DFT results

Calculations on BaPd2AsSb (I4/mmm) with PBEsol yield a formation enthalpy of -0.81 eV atom⁻¹. Calculations on Ru2BC3 (Fmm2) with r2SCAN yield a formation enthalpy of 0.36 eV atom⁻¹. With r2SCAN, we obtain for SrInAlS4 (P4/nbm) a formation enthalpy of -1.51 eV atom⁻¹. With AM05, we obtain for Zr3TaIn2C2 (P3m1) (remark: doubtful: it includes the strain energy of another functional's geometry) a formation enthalpy of -0.69 eV atom⁻¹. Calculations on CoPt6Al (P4/mmm) with r2SCAN yield a formation enthalpy of -0.42 eV atom⁻¹. With PBEsol, we obtain for Hf5Ti2N3 (R-3m) a formation enthalpy of -1.12 eV atom⁻¹. Calculations on Y6Rh2Al5SnGe4 (Amm2) with rev-vdW-DF2 (remark: doubtful: it includes the strain energy of another functional's geometry) yield a formation enthalpy of -0.83 eV atom⁻¹. With PET-OMAD-S (machine-learned potential), we obtain for PbSi6C3Ge4 (Imm2) a formation enthalpy of 0.32 eV atom⁻¹. Calculations on Ru4Co5 (I4/mmm) with PBEsol yield a formation enthalpy of 0.15 eV atom⁻¹. Calculations on V5Mn4Cu (P4/mmm) with SOGGA (remark: doubtful: it includes the strain energy of another functional's geometry) yield a formation enthalpy of -0.20 eV atom⁻¹. Calculations on Cu2Mn2TeO6 (C2/m) with PBEsol (remark: not the ground state) yield a formation enthalpy of -1.02 eV atom⁻¹. With PBEsol, we obtain for MnAlBSnO6 (R3) a formation enthalpy of -1.98 eV atom⁻¹.